Simulation summary

ZrLu2N3 (#164) by r²SCAN => formation energy -2.05 eV per atom
Mo2Zr2SiC3 (#194) by r²SCAN => r2SCAN logarithmically averaged phonon energy ħω_log 16.6 meV, defect-free London length λL with the r2SCAN functional 101 nm, ξ_clean (r²SCAN) 9 nm, relative spread of the superconducting gap Δk across the Fermi surface in r2SCAN 22 %, r2SCAN-calculated λ × mean-squared phonon energy 941 meV²
Ga2TeSe2 (Imm2), (110) surface by r2SCAN+rVV10 => specific surface energy 0.39 J m⁻²
TiMgDy2O6 (#14) by r2SCAN+rVV10 => incompressibility 187 GPa
PtCoO3 (#148) by r2SCAN+U => theoretical band gap 2.09 eV
ZrSc8N6 (#148) by r²SCAN => room-temperature resistivity 24.2 uOhm cm
Fe3Mn5Si16 (#123), wavelength: 633, thickness: 10 by r2SCAN, for the best-conducting or the mean polarisation (remark: above a zero of ε1 at 0.70 eV that is too damped to count) => lowest plasmon energy (best-conducting or mean polarization) 21.25 eV
IrCrMgS4 (#74) by r²SCAN => incompressibility 100 GPa
Bi3PbIn3Ni7Zr6Th (#146), temperature: 900, bands: hse06, carriers: electrons, doping: 19 by strained cells' levels (r2SCAN, without spin-orbit coupling) => CBM deformation potential E_def 0.6 eV
Mo2NbY5O16 (#13) by r²SCAN => net magnetization 0.00 μB per atom
α-gallium oxide, temperature: 300, bands: hse06, carriers: electrons, doping: 19 by AMSET (r2SCAN's bands fitted to HSE06's, with spin-orbit coupling) => n-type Seebeck coefficient S (10¹⁹ cm⁻³, 300 K, AMSET) -109 μV K⁻¹, n-type PF_max at 300 K calculated with AMSET 4.2 μW/(cm K²), maximum n-type power factor along the best axis at 300 K (AMSET) 4.3 μW/(cm K²), AMSET n-type PF_best/PF_worst at 300 K and the optimal doping for the best axis 1.0, maximum n-type thermoelectric figure of merit at 300 K for an assumed κL 0.12
NaSi2N3 (#36), gap: HSE06, wavelength: 589, thickness: 500 by an independent-particle absorption spectrum (r2SCAN+rVV10, shifted to HSE06's gap) => theoretical absorption onset offset E_onset − Eg 0.78 eV, index of refraction at 589 nm 1.96, birefringence at 589 nm 0.057